First-principles data

compound, case, theory, remark, total intrinsic atomic orbital charge on the outer waters [e]
[Fe(C5H7O2)(H2O)4]2+ cation in aqueous media, "octahedral, sextet, ligand bound by 2 carbonyl O; ligand, in any protonation state: acetylacetonate", ωB97M-V/SMD//B3LYP-D4 with 12 explicit outer waters, -, 0.60
[GeF3(OH)(H2O)2](aq), "octahedral structure, 2S + 1 = 1", ωB97M-V/SMD//B3LYP-D4 with 12 explicit outer waters, -, 0.30
[Ta(C5H7O2)(OH)4](aq), "octahedral, singlet, ligand bound by 2 carbonyl O; ligand, in any protonation state: acetylacetonate", ωB97M-V/SMD//B3LYP-D4 with 12 explicit outer waters, -, 0.01
[AuI3]2- in aqueous media, "trigonal planar, singlet", ωB97M-V/SMD//B3LYP-D4 with 12 explicit outer waters, a species often fell apart among outer waters, -0.38
aqueous species In(C2H4N4)(H2O)5³⁺, "octahedral, singlet, ligand bound by 1 ring N, protonated at ring N; ligand, in any protonation state: 3-amino-1,2,4-triazole", ωB97M-V/SMD//B3LYP-D4 with 12 explicit outer waters, -, 0.85
[Ni(C4H5NO4)(H2O)3](aq), "octahedral, triplet, ligand bound by 1 amine N and 2 carboxyl O; ligand, in any protonation state: iminodiacetate", ωB97M-V/SMD//B3LYP-D4 with 12 explicit outer waters, -, -0.07
[Ce(C5H7O2)(H2O)6]2+ cation in aqueous media, "dodecahedral, doublet, ligand bound by 2 carbonyl O; ligand, in any protonation state: acetylacetonate", ωB97M-V/SMD//B3LYP-D4 with 12 explicit outer waters, -, 0.39
[SnCl(OH)3(H2O)2](aq), "octahedral structure, 2S + 1 = 1", ωB97M-V/SMD//B3LYP-D4 with 12 explicit outer waters, -, 0.00
aqueous species Co(NH3)3(H2O)3³⁺, "octahedral structure, 2S + 1 = 1", ωB97M-V/SMD//B3LYP-D4 with 12 explicit outer waters, a species may have a lower form, 0.64
[Cr(OH)2(H2O)2](aq), "square planar, quintet", ωB97M-V/SMD//B3LYP-D4 with 12 explicit outer waters, -, -0.15
[Co(HO2)(O2)(H2O)4](aq), "octahedral, quintet, ligand bound by 2 O, protonated at O; ligand, in any protonation state: peroxide", ωB97M-V/SMD//B3LYP-D4 with 12 explicit outer waters, "a ligand is largely a radical, so the oxidation state is only formal", 0.06
[Fe(NH2OH)(OH)(H2O)4]⁺(aq), "octahedral, quintet, ligand bound by 1 amine N, protonated at O on N; ligand, in any protonation state: hydroxylamine", ωB97M-V/SMD//B3LYP-D4 with 12 explicit outer waters, -, 0.16